Computed values

rev-vdW-DF2 gives atomic H adsorbed on Si-terminated NbSi2(10-12) precovered with 5.9 N per nm² (1.53 nm² cell) (remark: the surface itself rearranges; the layer has a lower arrangement that the search missed) a d(H_ads–Si_surf), shortest of 1.55 Å.
rev-vdW-DF2 gives atomic H adsorbed on Si-terminated tetragonal WSi2(112) precovered with 7.2 N per nm² (1.24 nm² cell) (remark: the surface itself rearranges) a d(H_ads–Si_surf), shortest of 1.50 Å.